K2CaGe2Te2O12 (space group C2/m)
functional: r2SCAN
main component Vzz of the potassium EFG tensor: 10.43 10²¹ V/m²
ηQ(K): 0.14
NQR transition frequency of potassium-39: 7.63 MHz
³⁹K quadrupolar coupling constant: 15.21 MHz

KGeF3 (space group P21/m)
functional: r2SCAN
main component Vzz of the potassium EFG tensor: 1.28 10²¹ V/m²
ηQ(K): 0.69
NQR transition frequency of potassium-39: 1.01 MHz
³⁹K quadrupolar coupling constant: 1.87 MHz